{"formula": "B2NRh2Sr", "sg": "No. 139", "case": "pressure: 5 GPa", "xc": "r²SCAN", "density of states within about 0.2 eV of the Fermi energy [states/eV per atom]": 0.223}
{"formula": "lanthanum zinc indium germanide (LaZn2InGe)", "sg": "No. 44", "xc": "PBEsol+D3(BJ)", "density of states within about 0.2 eV of the Fermi energy [states/eV per atom]": 0.388}
{"formula": "barium lanthanum hafnium oxide (BaLaHf2O5)", "sg": "No. 123", "xc": "HSE", "density of states within about 0.2 eV of the Fermi energy [states/eV per atom]": 0.106}
{"formula": "intermetallic Ag3In", "sg": "No. 139", "xc": "MS-PBEl", "density of states within about 0.2 eV of the Fermi energy [states/eV per atom]": 0.286, "Fermi velocity averaged over the Fermi surface [10⁵ m/s]": 13.01}
{"formula": "intermetallic YHfInGa", "sg": "No. 216", "xc": "SOGGA", "density of states within about 0.2 eV of the Fermi energy [states/eV per atom]": 0.963, "Fermi velocity averaged over the Fermi surface [10⁵ m/s]": 3.710}
{"formula": "intermetallic Ta2Mo3", "sg": "No. 166", "xc": "r²SCAN", "density of states within about 0.2 eV of the Fermi energy [states/eV per atom]": 0.444}
{"formula": "CuO", "sg": "P42/mmc", "xc": "LDA+U", "density of states within about 0.2 eV of the Fermi energy [states/eV per atom]": 0.486, "Fermi velocity averaged over the Fermi surface [10⁵ m/s]": 3.478}
{"formula": "intermetallic Ta2Nb2Pt", "sg": "No. 8", "case": "+1.2% axial strain in the [010] direction", "xc": "r²SCAN", "density of states within about 0.2 eV of the Fermi energy [states/eV per atom]": 0.759, "E(ε) − E(0) [meV atom⁻¹]": 1.325, "tension-positive uniaxial stress [GPa]": 1.991}
{"formula": "strontium gold indium germanide (SrAuIn2Ge)", "sg": "No. 107", "case": "-0.5% axial strain in the [110] direction", "xc": "rVV10", "density of states within about 0.2 eV of the Fermi energy [states/eV per atom]": 0.286, "E(ε) − E(0) [meV atom⁻¹]": 0.161, "tension-positive uniaxial stress [GPa]": -0.313}
{"formula": "ZrWS2Te2", "sg": "P3m1", "case": "at 4 GPa", "xc": "HSE", "density of states within about 0.2 eV of the Fermi energy [states/eV per atom]": 0.235}
{"formula": "SnGe3C2", "sg": "P3m1", "case": "-1.6% biaxial strain in the (0001) plane", "xc": "PBEsol+D3", "density of states within about 0.2 eV of the Fermi energy [states/eV per atom]": 0.158}
{"formula": "Hf3Te2", "sg": "I4/mmm", "case": "+1.5% biaxial strain in the (001) plane", "xc": "vdW-DF-C09", "density of states within about 0.2 eV of the Fermi energy [states/eV per atom]": 0.563, "E(ε) − E(0) [meV atom⁻¹]": 7.294, "⟨σ∥⟩ (tension positive) [GPa]": 3.103}
{"formula": "platinum copper antimonide (PtCuSb2)", "sg": "No. 164", "case": "at the lattice parameters of NiCuSb2", "xc": "WC", "density of states within about 0.2 eV of the Fermi energy [states/eV per atom]": 0.335}
{"formula": "intermetallic Pd3In2", "sg": "No. 139", "xc": "SCAN+rVV10", "density of states within about 0.2 eV of the Fermi energy [states/eV per atom]": 0.325}
{"formula": "Zr3NiO", "sg": "Cmcm", "case": "-1% biaxial strain in the (001) plane", "xc": "DFT-LDA", "density of states within about 0.2 eV of the Fermi energy [states/eV per atom]": 0.676}
{"formula": "intermetallic SrCaRh4Sn4", "sg": "No. 65", "case": "ε = +3% along [001], all other strain components zero", "xc": "r²SCAN", "density of states within about 0.2 eV of the Fermi energy [states/eV per atom]": 0.441, "E(ε) − E(0) [meV atom⁻¹]": 9.154, "tension-positive uniaxial stress [GPa]": 3.881}